First-principles data

MACE-MPA-0 (machine-learned potential) gives Pd4Ni3Ga (I4/mmm) a formation energy from the elements of -0.18 eV atom⁻¹.